First-principles data

Calculations on the reaction Al(Me-amd)Cl* → AlCl* + Me-amd* on Al-terminated θ-CuAl2(001) (Me-amd: N,N'-dimethylacetamidinate) with r2SCAN+rVV10//rev-vdW-DF2 (remark: this method puts whole depositions too far uphill) yield a reaction energy with each species adsorbed separately of 0.51 eV.
With r2SCAN+rVV10, we obtain for the reaction [C5H7O2]* + Mo(MeCp)(CO)2(NO) → [C5H7O2]Mo(MeCp)(CO)(NO)* + CO (Mo(MeCp)(CO)2(NO) = dicarbonyl(methylcyclopentadienyl)(nitrosyl)molybdenum) at a full inhibitor layer of acetylacetone (enol) (bound by Hacac → C5H7O2* + ½ H2; 2.7 per nm²) on clean tungsten (110) surface (surface cell area 1.48 nm²) (remark: not checked against measurements) a reaction energy before product desorption, relative to the separated reactants of 0.94 eV.
Calculations on the reaction OH* + OctPO3H2 → C8H18O3P* + H2O (OctPO3H2 = octylphosphonic acid) on SiOCH model surface of methylated a-SiO2 (2.8 Si-CH3/nm², 1.4 OH/nm²) (surface cell area 2.90 nm²) with r2SCAN+rVV10 (remark: not checked against measurements; one patch of a glass that a learned potential made; the slab may have a lower form) yield a reaction energy before product desorption, relative to the separated reactants of -1.00 eV, a ΔE, separated reactants → separated products of -0.49 eV and a desorption energy E_des of the gas-phase product of 0.52 eV.
With RPBE//rev-vdW-DF2, we obtain for the reaction cyclo[C(CH2)CHCHCHCHCH]* → cyclo[C(CH)CHCHCHCHCH]* + H* on Mo(110) (remark: not checked against measurements) a reaction energy with each species adsorbed separately of -0.05 eV.
With r2SCAN+rVV10//rev-vdW-DF2, we obtain for the reaction SiBr3* → SiBr2* + Br* on Si-terminated NbSi2(10-12) (remark: not checked against measurements) a reaction energy with each species adsorbed separately of -0.54 eV.
Calculations on the reaction Si-H + NH3 → Si-NH2 + H2 of one molecule with one Si-H bond in hydrogenated amorphous silicon carbonitride (SiCN:H) with 39% H (modelled as Si36N22C28H54) (at one 1.47 Å bond picked as typical, with the attacked Si bonded to 1 H and 3 N, and the leaving H to 1 Si) with PBE0-D3(BJ) on r2SCAN+rVV10 geometries (remark: the same calculation in r2SCAN+rVV10 missed its lab check on reaction energies; the glass is a bond-switching model) yield a reaction energy ΔE (from the isolated molecule and bare glass, byproduct released as gas, negative if favorable) of -0.29 eV.
Calculations on SiF2I* → SiF2* + I* on C49 TiSi2(021) (Si-terminated, a < c < b setting) with RPBE//rev-vdW-DF2 (remark: not checked against measurements; a pose with a barely broken bond is lower) yield a reaction energy with each species adsorbed separately of -0.54 eV.
With RPBE//rev-vdW-DF2, we obtain for Si3H8_ads → SiH3SiHSiH3_ads + H_ads on silicon-terminated Mo3Si(110) (remark: not checked against measurements; an adsorbate has partly split) a reaction energy with each species adsorbed separately of -0.27 eV.
Calculations on CH2CH_ads → CH2C_ads + H_ads on silicon-terminated CoSi2(111) with RPBE//rev-vdW-DF2 (remark: not checked against measurements) yield a reaction energy with each species adsorbed separately of 0.60 eV.
With optB88-vdW//r2SCAN+rVV10, we obtain for the reaction AsH3 → AsH2* + H* on amorphous Al2O3 with 7.2 OH/nm² (surface cell area 1.11 nm²) (remark: not checked against measurements; one patch of a glass that a learned potential made; the slab has a lower form) a reaction energy before product desorption, relative to the separated reactants of 1.16 eV.
Calculations on CH3N(CH2)CH2CHN(CH2)CH3* → CH3NCH2CHN(CH2)CH3* + CH2* on Co/Si-terminated CoSi(100) with RPBE//rev-vdW-DF2 (remark: not checked against measurements) yield a reaction energy with each species adsorbed separately of -0.34 eV.
Calculations on the reaction Si-O + H2O → Si-OH + H-O of one molecule with one Si-O bond in organosilicate glass (SiCOH) with CH3/Si = 2/3 (Si27C18O45H54 model) (single typical site: bond length 1.63 Å, Si under attack with 3 O and 1 C neighbors, departing O with 2 Si neighbors and a bond angle of 145°) with PBE0-D3(BJ) on r2SCAN+rVV10 geometries (remark: the same calculation in r2SCAN+rVV10 missed its lab check on reaction energies; the glass is a bond-switching model) yield a product-state energy with the free molecule plus empty glass as the zero of energy (negative = more stable) of 0.01 eV.